* L12 CrPt3 in Pm-3m, Ge substituting for Cr, 1 in 8: HSEsol largest spin moment on one atom 3.371 μB
* HgZnS2 in Pna21, As substituting for S (site 1 of 2), 1 in 16: HSE06 (remark: doubtful: it includes the strain energy of another functional's geometry) substitution energy 2.46 eV